According to PET-MAD-S 1.6 (machine-learned potential), YScPt2Ag2 [Pm] (remark: doubtful) has an E_mix (ref. YPtAg and ScPtAg, both Cmcm) of 23.07 meV per atom.